Calculated properties

According to DFT (PBEsol), Si5CGe4 (I-4m2) has a formation enthalpy of 0.20 eV per atom.
According to DD-RSH-CAM, ordered Sn0.125Si0.875C (P-4m2) has a calculated E_g^dir of 2.150 eV.
According to SevenNet-l3i5 (machine-learned potential), NiZnNbMg (F-43m) has a minimum optical phonon frequency ω_min at the Γ point (imaginary modes negative) of -33.03 cm^-1.
According to r2SCAN meta-GGA, PdMoZr2 (Fm-3m) has a density of electronic states g(E) within roughly 0.2 eV on either side of the Fermi level of 0.443 states/eV per atom, a ħω_p (directional average) of 3.612 eV and an orientation-averaged ρλ product of 18.80 10⁻¹⁶ Ω m².
According to r2SCAN meta-GGA, BiHgBaRb (F-43m) (lattice fixed to that of KBaHgBi) has an average distance from each atom to its closest neighbor of 3.641 Å and a ⟨d⟩ from the Rb site to its 8 NNs of 3.641 Å.
According to DFT (PBEsol), Al7P5Sb2 (R3m) has a C44 of 33.43 GPa, a VRH Poisson's ratio of 0.275, an empirically estimated Vickers hardness of 5.918 GPa, a longitudinal sound velocity v_l (polycrystalline) of 6.413 km/s, a transverse wave speed c_T in a polycrystalline solid of 3.575 km/s and a θ_D from elastic constants of 418.4 K.
At the SOGGA11 level, MgAl2SnO6 (P-3m1) (remark: doubtful: it includes the strain energy of another functional's geometry) shows a formation enthalpy of -2.10 eV per atom.
At the SevenNet-l3i5 (machine-learned potential) level, BaCu (R-3m) shows a formation enthalpy of -0.10 eV per atom.